{"formula": "V₂O₃", "sg": "R-3", "case": "(11-20) facet, 4.8 Å film", "xc": "PBEsol", "near-Fermi-level density of states (DOS, window half-width ≈ 0.2 eV) [states/eV per atom]": 0.472, "maximum atom-resolved spin moment [μB]": 1.325}